Computed values

ZnInF5 (zinc indium fluoride) [C2/c] by PET-MAD-S 1.6 (machine-learned potential) => bulk modulus 100 GPa
CsLiSe (cesium lithium selenide) [P-6m2] by PET-OMAD-S (machine-learned potential) => lowest q = 0 optical phonon frequency ν_opt (minus sign if imaginary) 73.83 1/cm
HfPd2Ag [P4/mmm] by hybrid DFT (HSE06) => lowest q = 0 optical phonon frequency ν_opt (minus sign if imaginary) 37.23 1/cm
Ta4NiAl intermetallic [I422] by DFT (LDA) => calculated electronic band gap 0.00 eV